DFT results

Calculations on Hf$_2$ZrS$_2$Se$_4$ (space group C2/m, no. 12) with rVV10 (remark: without LO-TO splitting) yield a highest-frequency Γ mode without LO–TO splitting of 294 cm⁻¹.

With PET-OMat-S+D3(BJ) (machine-learned potential), we obtain for In$_3$GaTeSe$_3$ (space group Pm, no. 6) (remark: without LO-TO splitting) a highest-frequency Γ mode without LO–TO splitting of 247 cm⁻¹.

With GGA-PBEsol, we obtain for FeZn2 (space group Cmcm) (remark: without LO-TO splitting) a highest-frequency Γ mode without LO–TO splitting of 273 cm⁻¹.

Calculations on YScIn$_2$N$_4$ (space group I$\bar{4}$m2, no. 119) with PET-OMAD-S (machine-learned potential) (remark: without LO-TO splitting) yield a highest-frequency Γ mode without LO–TO splitting of 523 cm⁻¹.

With SevenNet-l3i5 (machine-learned potential), we obtain for CaAg$_3$Ga$_3$ (space group P2$_1$/m, no. 11) (remark: without LO-TO splitting) a highest-frequency Γ mode without LO–TO splitting of 189 cm⁻¹.

Calculations on TiRhCuSn (space group F-43m) with GGA-PBEsol (remark: without LO-TO splitting) yield a highest-frequency Γ mode without LO–TO splitting of 208 cm⁻¹.

With GGA-PBEsol, we obtain for Sc5Pd4Zn (space group P4/mmm) (remark: without LO-TO splitting) a highest-frequency Γ mode without LO–TO splitting of 248 cm⁻¹.

With PET-MAD-S 1.6 (machine-learned potential), we obtain for HfTaNb$_2$C$_4$ (space group R3m, no. 160) (remark: without LO-TO splitting) a highest-frequency Γ mode without LO–TO splitting of 647 cm⁻¹.

Calculations on Ga2Al3PAs4 (space group Imm2) with PET-MAD-S 1.6 (machine-learned potential) (remark: without LO-TO splitting) yield a highest-frequency Γ mode without LO–TO splitting of 423 cm⁻¹.

Calculations on As$_5$P (space group Aem2, no. 39) with LDA (remark: without LO-TO splitting) yield a highest-frequency Γ mode without LO–TO splitting of 337 cm⁻¹.

With PET-OMat-S (machine-learned potential), we obtain for Sr$_2$MgAg (space group P4/mmm, no. 123) (remark: without LO-TO splitting) a highest-frequency Γ mode without LO–TO splitting of 158 cm⁻¹.

Calculations on FePd$_3$ (space group I4/mmm, no. 139) with MEAM (force field) (remark: without LO-TO splitting) yield a highest-frequency Γ mode without LO–TO splitting of 195 cm⁻¹.

Calculations on Fe$_2$Ni$_3$Cu (space group P4/mmm, no. 123) with GGA-PBEsol (remark: without LO-TO splitting) yield a highest-frequency Γ mode without LO–TO splitting of 298 cm⁻¹.

With GGA-PBEsol, we obtain for CaAl2Te4 (space group I422) (remark: without LO-TO splitting) a highest-frequency Γ mode without LO–TO splitting of 341 cm⁻¹.

With GGA-PBEsol, we obtain for Hf2FePtSb2 (space group I-42d) (remark: without LO-TO splitting) a highest-frequency Γ mode without LO–TO splitting of 263 cm⁻¹.

Calculations on Cs$_3$Au$_2$Br (space group P4/mmm, no. 123) with GGA-PBEsol (remark: without LO-TO splitting) yield a highest-frequency Γ mode without LO–TO splitting of 90 cm⁻¹.

Calculations on TiCo$_8$ (space group I4/mmm, no. 139) with MEAM (force field) (remark: without LO-TO splitting) yield a highest-frequency Γ mode without LO–TO splitting of 291 cm⁻¹.

With PET-MAD-S 1.6 (machine-learned potential), we obtain for CaY8 (space group I4/mmm) (remark: without LO-TO splitting) a highest-frequency Γ mode without LO–TO splitting of 164 cm⁻¹.

Calculations on BaLaNO (space group Pca2$_1$, no. 29) with GGA-PBEsol (remark: without LO-TO splitting) yield a highest-frequency Γ mode without LO–TO splitting of 511 cm⁻¹.

Calculations on Fe2Pd3Ni (space group C2/m) with r²SCAN (remark: without LO-TO splitting) yield a highest-frequency Γ mode without LO–TO splitting of 230 cm⁻¹.

Calculations on V$_4$Rh$_5$ (space group I4/mmm, no. 139) with PET-OMat-S (machine-learned potential) (remark: without LO-TO splitting) yield a highest-frequency Γ mode without LO–TO splitting of 270 cm⁻¹.

With GGA-PBEsol, we obtain for Sr$_2$SiO$_4$ (space group P2$_1$/m, no. 11) (remark: without LO-TO splitting) a highest-frequency Γ mode without LO–TO splitting of 898 cm⁻¹.

With PET-OMat-S (machine-learned potential), we obtain for Hf$_2$TiGa$_2$ (space group P4/mbm, no. 127) (remark: without LO-TO splitting) a highest-frequency Γ mode without LO–TO splitting of 248 cm⁻¹.

Calculations on K2AuAgO4 (space group Amm2) with GGA-PBEsol (remark: without LO-TO splitting) yield a highest-frequency Γ mode without LO–TO splitting of 594 cm⁻¹.